Computed values

At the DFT (r2SCAN) level, As_i in CaF2 (space group Fm-3m) (remark: this charge state isn't settled) shows a distance between As and its nearest neighbor F in the +4 charge state of 1.82 angstrom, a distance between As and its nearest neighbor F in the +3 charge state of 1.89 angstrom, a distance between As and its nearest neighbor F in the +2 charge state of 2.00 angstrom, a distance between As and its nearest neighbor F in the +1 charge state of 2.06 angstrom, a distance between As and its nearest neighbor F in the 0 charge state of 2.05 angstrom and a distance between As and its nearest neighbor F in the -1 charge state of 2.11 angstrom.
According to DD-RSH-CAM, As_F in α-AlF3 has a distance between As and its nearest neighbor F in the +4 charge state of 1.66 angstrom, an arsenic displacement from the lattice site in the +4 charge state of 0.95 angstrom, a distance between As and its nearest neighbor F in the +2 charge state of 2.22 angstrom, an arsenic displacement from the lattice site in the +2 charge state of 1.42 angstrom, a distance between As and its nearest neighbor F in the +1 charge state of 2.32 angstrom and an arsenic displacement from the lattice site in the +1 charge state of 1.38 angstrom.
According to hybrid DFT (HSE06), As_F in sellaite (MgF2) (remark: this charge state isn't settled) has a distance between As and its nearest neighbor F in the +4 charge state of 1.80 angstrom, an arsenic displacement from the lattice site in the +4 charge state of 1.36 angstrom, a distance between As and its nearest neighbor F in the +3 charge state of 1.79 angstrom, an arsenic displacement from the lattice site in the +3 charge state of 1.44 angstrom, a distance between As and its nearest neighbor F in the +2 charge state of 1.88 angstrom and an arsenic displacement from the lattice site in the +2 charge state of 1.14 angstrom.